DFT results

Task: estimate the HSE result for chlorine substituting for nitrogen in AlN (charge +1, spin 1/2, about Cs symmetry, nucleus: Cl with 4 Al at 2.28 to 2.46 Å, part of the defect, 2.46 Å from the atom with the most spin) (remark: the isotropic part lacks core polarization; in a test radical the isotropic part was over 25% off the all-electron value).
Answer: Fermi contact term for ³⁵Cl -0.45 MHz and A_aniso(³⁵Cl) (A∥ = A_iso + 2A_aniso) 0.16 MHz

Q: What does PBEsol on HSE06 geometries give for chlorine substituting for oxygen in m-ZrO2 (charge 0, spin 1/2, on the O site with 3 Zr at a mean 2.09 Å, about C1 symmetry, nucleus: Cl with 3 Zr at 2.44 to 2.60 Å and 3 O at 2.64 to 2.71 Å, part of the defect, 2.44 Å from the atom with the most spin) (remark: the isotropic part lacks core polarization; in a test radical the isotropic part was over 25% off the all-electron value)?
A: The Fermi contact term for ³⁵Cl is -2.27 MHz and the A_aniso(³⁵Cl) (A∥ = A_iso + 2A_aniso) is -0.32 MHz.